First-principles data

At the GGA-PBEsol level, S on the C site (SC) in Zr2AlC MAX phase (P6_3/mmc, No. 194) (1 in 8) shows a D(E) averaged from about 0.4 eV below to about 0.4 eV above EF of 0.411 states/eV per atom.